crystal  symmetry  system  functional  remark  atomic volume [Å^3/atom]
Nb2Co3Al intermetallic  P4/mmm  +4.5% biaxial strain in the (110) plane  DFT-r2SCAN  -  13
IrCu6 intermetallic  R-3m  +0.5% uniaxial strain along [0001]  PET-MAD-S 1.6 (machine-learned potential)  -  12
Hf5Bi4 intermetallic  I4/m  +0.8% biaxial strain in the (001) plane  DFT-r2SCAN  -  26
W5TaNi2 intermetallic  P-4m2  -  EAM (force field)  -  16
La1 Mn2 N1 Si1  Cmcm  -  MS1  -  16
In1 O3 Si1  P-31m  -3% uniaxial strain along [1-100]  PET-OMAD-S (machine-learned potential)  -  13
MnRu4Pb3 intermetallic  I4/mmm  -  DFT-PBEsol  -  17
MoRu5 intermetallic  Cmmm  at 1.5 GPa  revTPSS  -  14
sodium magnesium hydride Na2MgH4  I4/mmm  -  DFT-HSE06  -  12
K2CdSnI6  R3  -1% biaxial strain in the (0001) plane  DFT-r2SCAN  -  43
S1 Se2  P1  -3.6% biaxial strain in the (001) plane  r²SCAN+D3(BJ)  -  28
Sr4CuAg3Zn2  Cm  +2% biaxial strain in the (001) plane  DFT-HSE06  -  29
barium bismuth oxide Ba3Bi2O7  I4/mmm  +3% biaxial strain in the (001) plane  MACE-MPA-0 (machine-learned potential)  -  19
CoIn6  P4/mmm  +1% uniaxial strain along [100]  DFT-HSE06  -  23
Ga2BN3  Imm2  at 10 GPa  MACE-MPA-0 (machine-learned potential)  -  9
Fe3Cu4 intermetallic  R3  -  MACE-MPA-0 (machine-learned potential)  -  12
tin telluride Sn3Te4  C2/m  -  MACE-MPA-0 (machine-learned potential)  doubtful  33
Mg3 Se2 Sn3 Te4  C2/m  -  SOGGA11  -  27
hafnium gallium sulfide Hf4Ga2S  C2/m  -  DFT-PBEsol  -  18
lithium molybdenum sulfide Li2MoS4  Fd-3m  -  DFT-HSE06  -  20
aluminum gallium oxide AlGaO3  C2/c  -0.8% biaxial strain in the (001) plane  DFT-PBEsol  -  10
TaAu6Sb  P4/mmm  -  DFT-HSE06  -  19
Mg2TiHg intermetallic  P4/mmm  -  MACE-MPA-0 (machine-learned potential)  -  20
ordered PbS0.25Se0.25Te0.5  Pmm2  -  DFT-r2SCAN  -  32
C6H18I2N2Pd  C2/m  -  rVV10  -  11
rubidium potassium cadmium telluride RbKCdTe  F-43m  -  DFT (LDA)  -  34
ordered In0.75Ga0.25P0.25As0.75  P3m1  -  DFT-PBEsol  -  26
SnP (tin monophosphide)  Cmc21  -  rev-vdW-DF2  -  26
Mg3NbIr4 intermetallic  P4/mmm  -  DFT-r2SCAN  -  15
Ag12NiIn3 intermetallic  P4/mmm  -  DFT-PBEsol  -  17
SrCuAs  P4/nmm  -  DFT-r2SCAN  -  22
Ni5AgCu4Al2 intermetallic  Cm  -  DFT-r2SCAN  -  12